PdZr2 (C2/m) | PET-OMat-S (machine-learned potential) | energy of formation: -0.49 eV per atom
ordered LiIn0.5Ga0.5Se2 (I-42m) | HSE06 | theoretical smallest direct gap: 2.252 eV | hole mass (harmonic mean over directions): 0.487 m_e
ordered Mg0.25Hg0.5Zn0.25Te (P-4m2) | PBEsol (remark: without LO-TO splitting) | top optical phonon: 269 cm⁻¹
Mn2CoGa (P4mm) | MACE-MPA-0 (machine-learned potential) | energy of formation: -0.15 eV per atom
TiRhCuGa (F-43m), -2.4% biaxial strain in the (111) plane | rMS-RPBEl | density of states within about 0.2 eV of the Fermi level: 0.725 states/eV per atom | mean Fermi velocity: 3.105 10⁵ m/s | energy relative to the unstrained cell: 15.22 meV/atom | mean in-plane stress, positive in tension: -7.376 GPa
CoPt8 (I4/mmm), external pressure of 15 GPa | PBEsol (remark: without LO-TO splitting) | top optical phonon: 210 cm⁻¹
Ge3O2Se4 (P1), (010) in-plane biaxial strain of +1.2% | PBEsol (remark: without LO-TO splitting) | top optical phonon: 748 cm⁻¹
AlH2I5 (P1) | PET-OMat-S+D3(BJ) (machine-learned potential) | volume: 33.7 Å³ per atom